First-principles data

Q: What does r2SCAN+rVV10 give for the Sc2O3(110)–Bi(0001) interface?
A: The interfacial separation is 2.55 angstrom.

Task: estimate the r2SCAN+rVV10 result for the NaCl(001)–Ir(111) interface.
Answer: interfacial separation 2.71 angstrom

Q: What does r2SCAN+rVV10 give for the LiYF4(101)–Ni(111) interface?
A: The interfacial separation is 2.10 angstrom.

Task: estimate the r2SCAN+rVV10 result for CuAu(101) on C(0001) (graphite structure).
Answer: interfacial separation 3.43 angstrom